α-cristobalite SiO2(101) with 4.9 single silanols per nm², band of the Si-O stretch of O bonded to Hf and Si (mixed with the umbrella of SiH3 bonded to O; antisymmetric Hf-O stretch of O bonded to Hf and Si; the lower in wavenumber of 2 such; one mode per cell) at the reacting site after the step Hf-O-H* + SiH3(NiPr2) → Hf-O-SiH3* + HNiPr2 (earlier: HfCl4 binds at O-H and loses Cl as HCl, then H2O replaces the grafted group's Cl with OH, releasing HCl (three times)), 1.6 nm² cell
functional: PBEsol
remark: the product may have lower forms
mean bond length ⟨r⟩ of the stretching bonds: 1.633 Å

hydroxylated monoclinic HfO2(-111), with 2.3 terminal OH and 2.3 bridging OH per nm², band of the antisymmetric Hf-O stretch of O bonded to three Hf and Mo (mixed with the Mo-O stretch of OH bonded to Hf and Mo; the 3rd highest in wavenumber of 3 such; one mode per cell) at the reacting site after the step O-MoF5* + H2O → O-MoF4(OH)* + HF (earlier: MoF6 binds at O-H and loses F as HF), 1.3 nm² cell
functional: rev-vdW-DF2
remark: other bonds also changed, which the equation doesn't show; the product may have lower forms
mean bond length ⟨r⟩ of the stretching bonds: 2.273 Å